Computed values

crystal, space group, theory, result
C3H10N10O2, "P-1, no. 2", r2SCAN+rVV10, hole mass (at 8° from a) 5.4 m_e; hole mass (at 8° from the normal to the ac plane) 17 m_e
monoclinic Cu2SiS3, "Cc, no. 9", r2SCAN meta-GGA, gap slope with pressure 17.8 meV/GPa; calculated gap slope with log volume -1.55 eV; calculated least direct gap slope with log volume -3.82 eV; hydrostatic bulk modulus 86.9 GPa
ScTi5Fe6, "Immm, no. 71", r2SCAN meta-GGA, interband ε2 (0.5 eV) 7.3; interband ε2 (0.75 eV) 3.2; interband ε2 (1 eV) 12; interband ε2 (1.25 eV) 21; interband ε2 (1.5 eV) 23; interband ε2 (2 eV) 37
YPt2Cu3, "P6/mmm, no. 191", r2SCAN meta-GGA, volume 15.9 Å³ per atom
NiIn2PuO8, "C2/m, no. 12", r2SCAN+U, electron density of states mass 2.3 m_e; effective density of conduction states at 300 K 9e+19 per cm³; distance to the next conduction band of its spin 0.42 eV; hole mass 4.1 m_e; hole density of states mass 5.8 m_e; effective density of valence states at 300 K 3.5e+20 per cm³
Ta2Rh3Ir3, "Pmmm, no. 47", r2SCAN meta-GGA, colour CIELAB (L*) 82; colour CIELAB (a*) -3; colour CIELAB (b*) 0.00; colour CIELAB (C*) 3
KMgBi, "P4/nmm, no. 129", r2SCAN with spin–orbit coupling, valence spin splitting 0.00 meV; valence spin splitting coefficient α 0.00 eV Å; conduction spin splitting 0.00 meV; conduction spin splitting coefficient α 0.00 eV Å
LaSF, "Pnma, no. 62", r2SCAN meta-GGA, electron density of states mass 2.7 m_e; effective density of conduction states at 300 K 1.1e+20 per cm³; distance to the next conduction band 0.04 eV; hole mass 1.6 m_e; hole density of states mass 2.5 m_e; effective density of valence states at 300 K 1e+20 per cm³
YZrCu, "P4/nmm, no. 129", r2SCAN meta-GGA, resistivity times mean free path along worst axis 49.9 ×10⁻¹⁶ Ω m²
Cu2GeSe2S, Imm2, r2SCAN meta-GGA, bulk modulus 71 GPa
AgW3O9F, Cc, r2SCAN with spin–orbit coupling, valence spin splitting 22 meV; valence spin splitting coefficient α 0.06 eV Å; conduction spin splitting 280 meV
Mg3Si4O10(O2), "Cc, no. 9", r2SCAN+rVV10, energy of formation -2.83 eV per atom
RhCu6Au, "P4/mmm, no. 123", r2SCAN meta-GGA, colour CIELAB (L*) 84; colour CIELAB (a*) 0.00; colour CIELAB (b*) 4; colour CIELAB (C*) 4
HfZnIn, "P-6m2, no. 187", r2SCAN meta-GGA, volume 19.0 Å³ per atom
HfTiCu2Sn4, "P4mm, no. 99", r2SCAN meta-GGA, states at the Fermi level 0.56 per eV per atom
HfZrNi4In2, "P-6m2, no. 187", r2SCAN meta-GGA, "electrons per atom (filled shells, In 5s) 1.2; band centre from the Fermi level (filled shells, In 5s) -6.53 eV; electrons per atom (filled shells, In 5p) 2.5; band centre from the Fermi level (filled shells, In 5p) -3.06 eV"